{"compound": "tetragonal Au3 In4 Sr1", "space_group": "P4/mmm", "method": "DFT (r2SCAN)", "absorption of a small sphere in water (400 to 700 nm) [μm²/μm³]": 18, "absorption of a small sphere in water (700 to 1350 nm) [μm²/μm³]": 4.1}
{"compound": "Mg4In4Ga", "space_group": "I4/mmm", "method": "DFT (r2SCAN)", "absorption of a small sphere in water (400 to 700 nm) [μm²/μm³]": 4.3, "absorption of a small sphere in water (700 to 1350 nm) [μm²/μm³]": 1.1}
{"compound": "CaNi4As2", "space_group": "P42/mnm", "method": "DFT (r2SCAN)", "absorption of a small sphere in water (400 to 700 nm) [μm²/μm³]": 23, "absorption of a small sphere in water (700 to 1350 nm) [μm²/μm³]": 6.4}
{"compound": "tetragonal Cu4 Ge3 La2 Pt1", "space_group": "P-4m2", "method": "DFT (r2SCAN)", "absorption of a small sphere in water (400 to 700 nm) [μm²/μm³]": 20, "absorption of a small sphere in water (700 to 1350 nm) [μm²/μm³]": 5.3}
{"compound": "hexagonal Cu2 Hf3 Ni1 Zn3", "space_group": "P-62m", "method": "DFT (r2SCAN)", "absorption of a small sphere in water (400 to 700 nm) [μm²/μm³]": 15, "absorption of a small sphere in water (700 to 1350 nm) [μm²/μm³]": 5.6}
{"compound": "Sr2Rh4Sn3", "space_group": "Cmce", "method": "DFT (r2SCAN)", "absorption of a small sphere in water (400 to 700 nm) [μm²/μm³]": 21, "absorption of a small sphere in water (700 to 1350 nm) [μm²/μm³]": 5.5}
{"compound": "tetragonal Cu2 Ga1 Ti3", "space_group": "P4/mmm", "method": "DFT (r2SCAN)", "absorption of a small sphere in water (400 to 700 nm) [μm²/μm³]": 16, "absorption of a small sphere in water (700 to 1350 nm) [μm²/μm³]": 6.4}
{"compound": "orthorhombic Ca1 Na1 P2 Pt2", "space_group": "Pmc21", "method": "DFT (r2SCAN)", "absorption of a small sphere in water (400 to 700 nm) [μm²/μm³]": 9.2, "absorption of a small sphere in water (700 to 1350 nm) [μm²/μm³]": 3.2}
{"compound": "Y2NS", "space_group": "R3m", "method": "DFT (r2SCAN)", "absorption of a small sphere in water (400 to 700 nm) [μm²/μm³]": 14, "absorption of a small sphere in water (700 to 1350 nm) [μm²/μm³]": 4.5}
{"compound": "orthorhombic Bi1 S4 Y6", "space_group": "Cmcm", "method": "DFT (r2SCAN)", "absorption of a small sphere in water (400 to 700 nm) [μm²/μm³]": 33, "absorption of a small sphere in water (700 to 1350 nm) [μm²/μm³]": 7.2}
{"compound": "tetragonal Al2 Au2 Pr1", "space_group": "P4/nmm", "method": "DFT (r2SCAN)", "absorption of a small sphere in water (400 to 700 nm) [μm²/μm³]": 22, "absorption of a small sphere in water (700 to 1350 nm) [μm²/μm³]": 5.7}
{"compound": "orthorhombic Ca1 Ir5 P2", "space_group": "Immm", "method": "DFT (r2SCAN)", "absorption of a small sphere in water (400 to 700 nm) [μm²/μm³]": 13, "absorption of a small sphere in water (700 to 1350 nm) [μm²/μm³]": 5.1}
{"compound": "hexagonal B1 Ni3 Zn1", "space_group": "P63/mmc", "method": "DFT (r2SCAN)", "absorption of a small sphere in water (400 to 700 nm) [μm²/μm³]": 24, "absorption of a small sphere in water (700 to 1350 nm) [μm²/μm³]": 4.9}
{"compound": "orthorhombic Ca2 Mg3 Sn4", "space_group": "Cmce", "method": "DFT (r2SCAN)", "absorption of a small sphere in water (400 to 700 nm) [μm²/μm³]": 18, "absorption of a small sphere in water (700 to 1350 nm) [μm²/μm³]": 5.5}
{"compound": "rhombohedral gold (Au)", "space_group": "R-3m", "method": "DFT (r2SCAN)", "absorption of a small sphere in water (400 to 700 nm) [μm²/μm³]": 33, "absorption of a small sphere in water (700 to 1350 nm) [μm²/μm³]": 0.59}
{"compound": "orthorhombic I5 Ra4 Te1", "space_group": "Immm", "method": "r²SCAN+rVV10", "absorption of a small sphere in water (400 to 700 nm) [μm²/μm³]": 1.4, "absorption of a small sphere in water (700 to 1350 nm) [μm²/μm³]": 8.1}